Formula & Case & Method & Remark & Result \\
\hline
atomic H on CO-precovered Mo(110) (12.5 CO/nm²) & surface cell area 1.12 nm² & RPBE//rev-vdW-DF2 & the same calculation in rev-vdW-DF2 missed its lab check on clean surfaces & formation energy relative to H$_2$(g) 0.02 eV; adsorption energy difference from the bare surface (positive if weaker) 0.60 eV \\
O on N's site in a stack of amorphous SiO$_2$ between TaN(001) electrodes with 4.0 more O per nm² & within the electrode, d = 3.5 Å from interface 2, site with 6 Ta bonds, 8.0×10¹³ cm^-2 & LAK & one site in one model; the defect moves or rebonds away from this site & net Bader charge of the O atom -1.33 e \\